Calculated properties

Q: What does DFT-r2SCAN give for Zn3MoN4 (Pmn21)?
A: The Fröhlich coupling constant α$_{h}$ is 1.3 and the electron polaron coupling constant α is 1.3.

Task: estimate the r2SCAN+rVV10 and r2SCAN result for magnesium telluride (MgTe) (R3m, no. 160).
Answer: C11 57.4 GPa, C12 31.9 GPa, C13 26.5 GPa, C33 62.8 GPa, C44 11.1 GPa and C14 1.7 GPa

Q: What does r2SCAN + SOC give for electrons in Ba3Zr2TiO9 (P-3m1)?
A: The thermoelectric power at 300 K and a carrier density of 1e+18 cm⁻³ is -606 μV K⁻¹, the thermoelectric power at 300 K and a carrier density of 1e+19 cm⁻³ is -409 μV K⁻¹, the thermoelectric power at 300 K and a carrier density of 1e+20 cm⁻³ is -223 μV K⁻¹ and the thermoelectric power at 300 K and a carrier density of 1e+21 cm⁻³ is -87 μV K⁻¹.

Task: estimate the DFT-r2SCAN result for tetragonal PbTiO$_{3}$ (P4mm, no. 99).
Answer: one-dimensional rms displacement of Pb atoms at 0 K 0.034 angstrom, one-dimensional rms displacement of Ti atoms at 0 K 0.039 angstrom and one-dimensional rms displacement of O atoms at 0 K 0.060 angstrom